Calculated properties

With RPBE + Boltzmann transport, we obtain for C14 YOs2 (remark: the same calculation in r2SCAN missed its lab check; the phonons aren't converged; the lattice has imaginary phonons at 295 K in one or more functionals; the mean free path is too short for Boltzmann transport to be reliable) an a-axis phonon-limited resistivity at 295 K of 114 μΩ·cm, a phonon-limited electrical resistivity along c at 295 K of 60.8 μΩ·cm and an orientationally averaged phonon-limited resistivity at 295 K of 88.4 μΩ·cm.
Calculations on solid Sr(C17H29)2(thf) (C17H29 has SMILES CC(C)(C)c1cc(C(C)(C)C)[c-](C(C)(C)C)c1) (molecular crystal, SG P21/c, 4 f.u./primitive cell, hypothetical packing modeled on the Ba analog) with r2SCAN+rVV10//rev-vdW-DF2 (remark: the same calculation in rev-vdW-DF2 missed its lab check on differences between like compounds) yield a ΔE_sub (static, no vibrations) of 175.0 kJ/mol and a ΔH_sub(298 K) estimated as ΔE_static − 2RT of 170.0 kJ/mol.